Simulation summary

1. gas-phase reaction TaO(NEtMe)3 → TaO(NEtMe)2 + NEtMe: r2SCAN-D4//PBE0-D3(BJ) (remark: not checked against measurements) bond dissociation enthalpy, ΔH_298 355.1 kJ mol⁻¹
2. gas-phase reaction GaCl2(NC4H8) → GaCl2 + NC4H8, NC4H8: pyrrolidino: CCSD(T)//PBE0-D3(BJ) (remark: not checked against measurements) bond dissociation enthalpy, ΔH_298 317.0 kJ mol⁻¹
3. gas-phase reaction TaCl4(acac) → TaCl4 + acac, acac: acetylacetonato: PBE0-D3(BJ) (remark: not checked against measurements) bond dissociation enthalpy, ΔH_298 402.2 kJ mol⁻¹, entropy of reaction at 298 K and 1 bar 222 J/(mol K)
4. gas-phase reaction SnHMe3 → SnMe3 + H: ωB97M(2)//PBE0-D3(BJ) bond dissociation enthalpy, ΔH_298 322.4 kJ mol⁻¹
5. gas-phase reaction GeCl2(PMe3) → GeCl2 + PMe3: PBE0-D3(BJ) (remark: not checked against measurements) bond dissociation enthalpy, ΔH_298 119.7 kJ mol⁻¹, entropy of reaction at 298 K and 1 bar 156 J/(mol K)
6. gas-phase reaction SnH(NMe2)3 → Sn(NMe2)3 + H: r2SCAN-D4//PBE0-D3(BJ) bond dissociation enthalpy, ΔH_298 247.1 kJ mol⁻¹
7. gas-phase reaction Fe(EtCp)2 → Fe(EtCp) + EtCp: PBE0-D3(BJ) (remark: not checked against measurements; a ground state's spin is unsure) bond dissociation enthalpy, ΔH_298 381.3 kJ mol⁻¹, entropy of reaction at 298 K and 1 bar 247 J/(mol K)
8. gas-phase reaction YHCl2 → YCl2 + H: PBE0-D3(BJ) (remark: not checked against measurements) bond dissociation enthalpy, ΔH_298 281.6 kJ mol⁻¹, entropy of reaction at 298 K and 1 bar 102 J/(mol K)
9. gas-phase reaction Sc(tBu)Cl2 → ScCl2 + tBu: CCSD(T)//PBE0-D3(BJ) (remark: not checked against measurements) bond dissociation enthalpy, ΔH_298 267.8 kJ mol⁻¹
10. gas-phase reaction Sr(Me-amd)2 → Sr(Me-amd) + Me-amd, Me-amd: N,N'-dimethylacetamidinato: PBE0-D3(BJ) (remark: not checked against measurements) bond dissociation enthalpy, ΔH_298 376.7 kJ mol⁻¹, entropy of reaction at 298 K and 1 bar 191 J/(mol K)
11. gas-phase reaction GaHCl2 → GaHCl + Cl: r2SCAN-D4//PBE0-D3(BJ) (remark: not checked against measurements) bond dissociation enthalpy, ΔH_298 418.0 kJ mol⁻¹
12. gas-phase reaction ZrI(NMe2)3 → ZrI(NMe2)2 + NMe2: r2SCAN-D4//PBE0-D3(BJ) (remark: not checked against measurements) bond dissociation enthalpy, ΔH_298 359.7 kJ mol⁻¹
13. the gas-phase reaction Ge(SiMe3)Cl3 → GeCl3 + SiMe3: ωB97M(2)//PBE0-D3(BJ) bond dissociation enthalpy, ΔH_298 337.4 kJ mol⁻¹
14. gas-phase reaction AlCl2(acac) → AlCl(acac) + Cl, acac: acetylacetonato: ωB97M-V//PBE0-D3(BJ) (remark: not checked against measurements) bond dissociation enthalpy, ΔH_298 538.7 kJ mol⁻¹, reaction Gibbs energy, ΔrG, at T = 298 K and p = 1 bar 496 kJ mol⁻¹, reaction Gibbs energy, ΔrG, at T = 500 K and p = 1 bar 466 kJ mol⁻¹, reaction Gibbs energy, ΔrG, at T = 700 K and p = 1 bar 436 kJ mol⁻¹
15. the gas-phase reaction La(thd)3 → La(thd)2 + thd, thd: 2,2,6,6-tetramethyl-3,5-heptanedionato: PBE0-D3(BJ) (remark: not checked against measurements; the functionals disagree widely) bond dissociation enthalpy, ΔH_298 491.6 kJ mol⁻¹, entropy of reaction at 298 K and 1 bar 226 J/(mol K)
16. gas-phase reaction Ru(EtCp)Me(CO)2 → Ru(EtCp)Me(CO) + CO: CCSD(T)//PBE0-D3(BJ) bond dissociation enthalpy, ΔH_298 203.5 kJ mol⁻¹